DFT results

- Nb4GeC2 in Cmcm: r2SCAN Im ε_inter at ħω = 0.5 eV 83, Im ε_inter at ħω = 0.75 eV 59, Im ε_inter at ħω = 1 eV 40, Im ε_inter at ħω = 1.25 eV 30, Im ε_inter at ħω = 1.5 eV 31, Im ε_inter at ħω = 2 eV 25
- Ti2NbZn3 in P4/mmm: r2SCAN Im ε_inter at ħω = 0.5 eV 40, Im ε_inter at ħω = 0.75 eV 24, Im ε_inter at ħω = 1 eV 25, Im ε_inter at ħω = 1.25 eV 22, Im ε_inter at ħω = 1.5 eV 22, Im ε_inter at ħω = 2 eV 18